trigonal CMo2 (P-3m1, no. 164); r²SCAN; density 9.008 g/cm³; mean distance to the nearest neighbour 2.114 Å; lattice constant a 3.056 Å; lattice constant c 4.649 Å; mean distance from Mo to its 3 nearest neighbours 2.114 Å [experimental value: density = 9.06 g/cm³ (Mo2C type, hexagonal, x-ray), a = 3.002, c = 4.729 Å (Mo2C type, pseudohexagonal)]
trigonal NbTaS4 (P3m1, no. 156), 4/4 superlattice; r2SCAN+D3(BJ); density 5.814 g/cm³; mean distance to the nearest neighbour 2.468 Å; lattice constant a 3.346 Å; lattice constant c 47.39 Å; mean distance from Ta to its 6 nearest neighbours 2.465 Å; mean distance from Nb to its 6 nearest neighbours 2.470 Å
tetragonal LaSCl (P4/nmm, no. 129); PBEsol; density 5.009 g/cm³; mean distance to the nearest neighbour 2.869 Å; lattice constant a 4.250 Å; lattice constant c 7.578 Å; mean distance from La to its 9 nearest neighbours 2.991 Å [experimental value: LaSCl (orthorhombic, α-CeSI type, Pbca): density = 4.16 g/cm³ (X-ray density, X-ray powder diffraction)]
orthorhombic Cu2Ba2AsSb (Pmma, no. 51); r²SCAN; density 6.081 g/cm³; mean distance to the nearest neighbour 2.834 Å; lattice constant a 9.451 Å; lattice constant b 4.465 Å; lattice constant c 7.746 Å; mean distance from Ba to its 12 nearest neighbours 3.499 Å
tetragonal AlTiRu4Nb2 (P4/mmm, no. 123), 2/2 superlattice; r²SCAN; density 9.297 g/cm³; mean distance to the nearest neighbour 2.672 Å; lattice constant a 4.365 Å; lattice constant c 12.47 Å; mean distance from Al to its 8 nearest neighbours 2.677 Å; mean distance from Ti to its 8 nearest neighbours 2.687 Å
tetragonal Cd2HgMgSe4 (I-4, no. 82), 1/1 superlattice; HSE06; density 5.590 g/cm³; mean distance to the nearest neighbour 2.610 Å; lattice constant a 6.108 Å; lattice constant c 12.19 Å; mean distance from Mg to its 4 nearest neighbours 2.577 Å; mean distance from Hg to its 4 nearest neighbours 2.676 Å
trigonal Cu2ScLuSi2 (P-3m1, no. 164), 1/1 superlattice; r²SCAN; density 6.697 g/cm³; mean distance to the nearest neighbour 2.531 Å; lattice constant a 4.055 Å; lattice constant c 7.021 Å; mean distance from Lu to its 12 nearest neighbours 2.985 Å; mean distance from Sc to its 12 nearest neighbours 2.869 Å
MgSnSe2 (P4/nmm), 4 + 4 superlattice; PBEsol; density 5.284 g/cm³; mean distance to the nearest neighbour 2.745 Å; lattice constant a 4.085 Å; lattice constant c 22.67 Å; mean distance from Sn to its 6 nearest neighbours 2.927 Å; mean distance from Mg to its 6 nearest neighbours 2.815 Å
cubic Al2Ni (Fm-3m, no. 225); r²SCAN; density 4.186 g/cm³; mean distance to the nearest neighbour 2.439 Å; lattice constant a 5.633 Å; mean distance from Ni to its 8 nearest neighbours 2.439 Å
trigonal Ir2NbTiSiGe (P3m1, no. 156), 1/1 superlattice; r²SCAN; density 11.64 g/cm³; mean distance to the nearest neighbour 2.567 Å; lattice constant a 4.239 Å; lattice constant c 5.740 Å; mean distance from Ti to its 14 nearest neighbours 2.816 Å; mean distance from Nb to its 14 nearest neighbours 2.870 Å
trigonal NbTi (P-3m1, no. 164), 4/4 superlattice; r²SCAN; density 6.536 g/cm³; mean distance to the nearest neighbour 2.872 Å; lattice constant a 2.899 Å; lattice constant c 19.65 Å; mean distance from Ti to its 12 nearest neighbours 2.899 Å; mean distance from Nb to its 12 nearest neighbours 2.974 Å
1T-GeS2; HSE06+D3; density 3.778 g/cm³; mean distance to the nearest neighbour 2.389 Å; lattice constant a 3.394 Å; lattice constant c 6.025 Å; mean distance from Ge to its 6 nearest neighbours 2.389 Å [experimental value: GeS2 (orthorhombic, Fdd2): density = 3.01 g/cm³]
rhombohedral Al2AgCuO4 (R-3m, no. 166), 2/2 superlattice; r²SCAN; density 5.747 g/cm³; mean distance to the nearest neighbour 1.918 Å; lattice constant a 2.863 Å; lattice constant c 70.69 Å; mean distance from Cu to its 2 nearest neighbours 1.865 Å; mean distance from Ag to its 2 nearest neighbours 2.110 Å
TaSeS (R3m), 2 + 2 superlattice; r2SCAN+D3(BJ); density 7.815 g/cm³; mean distance to the nearest neighbour 2.530 Å; lattice constant a 3.383 Å; lattice constant c 37.55 Å; mean distance from Se to its 3 nearest neighbours 2.579 Å; mean distance from S to its 3 nearest neighbours 2.482 Å
orthorhombic CuMoNbTi (Pmmm, no. 47), 1/1 superlattice; r²SCAN; density 8.057 g/cm³; mean distance to the nearest neighbour 2.697 Å; lattice constant a 3.230 Å; lattice constant b 5.939 Å; lattice constant c 6.452 Å; mean distance from Ti to its 14 nearest neighbours 2.883 Å
orthorhombic RuNiSrSiGe (Imm2, no. 44), 3/3 superlattice; r²SCAN; density 6.407 g/cm³; mean distance to the nearest neighbour 2.536 Å; lattice constant a 4.046 Å; lattice constant b 4.054 Å; lattice constant c 33.00 Å; mean distance from Ge to its 4 nearest neighbours 2.401 Å
orthorhombic PtNiTa (Amm2, no. 38), 1/1 superlattice; r²SCAN; density 16.29 g/cm³; mean distance to the nearest neighbour 2.620 Å; lattice constant a 4.554 Å; lattice constant b 8.251 Å; lattice constant c 4.716 Å; mean distance from Pt to its 12 nearest neighbours 2.774 Å
trigonal SnInAu2Ag4 (P3m1, no. 156), 2/2 superlattice; r²SCAN; density 11.45 g/cm³; mean distance from Sn to its 12 nearest neighbours 3.082 Å
tetragonal Cu2AuS2 (I4/mmm, no. 139); PBEsol; density 7.898 g/cm³; mean distance to the nearest neighbour 2.332 Å; lattice constant a 3.301 Å; lattice constant c 14.98 Å; mean distance from Cu to its 4 nearest neighbours 2.335 Å
tetragonal AgRbC2 (P4_2/mmc, no. 131); HSE06; density 3.182 g/cm³; mean distance to the nearest neighbour 1.971 Å; lattice constant a 5.273 Å; lattice constant c 8.157 Å; mean distance from Ag to its 2 nearest neighbours 2.018 Å
tetragonal GaNiAu2 (I4/mmm, no. 139); PBEsol; density 14.78 g/cm³; mean distance to the nearest neighbour 2.687 Å; lattice constant a 4.135 Å; lattice constant c 6.865 Å; mean distance from Au to its 12 nearest neighbours 2.766 Å
Li2CaPH (Cmcm); r²SCAN; density 1.917 g/cm³; mean distance to the nearest neighbour 2.132 Å; lattice constant a 3.977 Å; lattice constant b 10.40 Å; lattice constant c 7.197 Å; mean distance from Ca to its 17 nearest neighbours 3.094 Å
PbSnTeSe (Pc), 2 + 2 superlattice; HSE06; density 6.841 g/cm³; mean distance to the nearest neighbour 2.916 Å; lattice constant a 8.363 Å; lattice constant b 8.648 Å; lattice constant c 7.484 Å; β of the conventional cell 107.2 °
monoclinic In3AuPt (P2/m, no. 10), 1/1 superlattice; r²SCAN; density 11.48 g/cm³; mean distance to the nearest neighbour 2.760 Å; lattice constant a 5.752 Å; lattice constant b 4.531 Å; lattice constant c 8.187 Å; β of the conventional cell 93.04 °